DFT results

HSE predicts that a complex of substitutional O on the Se site and substitutional Cl on the Se site in 2H-tungsten diselenide in P6$_3$/mmc, hexagonal (2H, expt. lattice constants, q = 0, Cs defect symmetry) has a mean distance from O to 3 W neighbours (for the defect's O, 72-site cell, one k-point) of 2.046 Å and a mean distance from Cl to 2 W neighbours (for the defect's Cl, 72-site cell, one k-point) of 2.481 Å.